Simulation summary

| formula | symmetry | method | total magnetic moment per atom [μB per atom] |
|---|---|---|---|
| MoGa12 | #229 | DFT (r2SCAN) | 0.0 |